At the HSE06 on r2SCAN geometries level, an O atom (bonded to 2 Ga; 2.82 Å from the defect) at an O vacancy (charge +2; the missing O was bonded to 3 Ga; nearest metals Ga at 2.4 Å, Ga at 2.5 Å, Ga at 2.6 Å, Ga at 2.8 Å and Zn at 3.0 Å) in amorphous ternary oxide containing gallium and zinc in a mole ratio of 2 to 1 (remark: such values missed their lab check; a learned potential made the glass; includes a lasting rearrangement of the glass) shows a ¹⁷O quadrupolar coupling constant C_Q of -5.39 MHz. At the optB88-vdW//r2SCAN+rVV10 level, the reaction O-H* + benzaldehyde → O-(benzaldehyde·H)* on methylated amorphous SiO2 with 2.8 × 10¹⁴ Si-CH3/cm² and 1.4 × 10¹⁴ OH/cm² (SiOCH model) (1.45 nm² supercell) (remark: not checked against measurements; one patch of a glass that a learned potential made; the slab may have a lower form) shows an E(adsorbed products) − E(separated reactants) of -0.65 eV. At the r2SCAN+rVV10 on rev-vdW-DF2 geometries level, an ordered monolayer of the carboxylic acid C9H18O2 (R-COOH → RCOO* + ½ H2, R = octyl) on pristine (110) facet of Mo (remark: not checked against measurements; a small difference, which magnifies errors; at one density or more, a carboxylate has bent over, and binds through its carbon too) shows a ΔE per added molecule (3.58 → 4.09 molecules/nm², ΔE < 0 favorable) of -2.4 eV and a ΔE per added molecule (4.09 → 4.77 molecules/nm², ΔE < 0 favorable) of -3.1 eV. At the PBEsol ΔSCF on r2SCAN+rVV10 geometries level, an N atom (in C6H18HfN3; bonded to 2 C and Hf; one of 3 alike) of the adsorbed product of the step O-H* + Hf(NMe2)4 → O-Hf(NMe2)3* + HNMe2 on Si0.5Ge0.5(100), with OH on each dimer's Si and H on its Ge, on alternate sides of the row (coverage 0.82 per nm²) (remark: not checked against measurements; one random arrangement of the alloy; the product may have lower forms) shows a N 1s ΔBE (ref.: N bound to 2 C and 1 Hf in gaseous Hf[N(CH3)2]4) of -0.56 eV.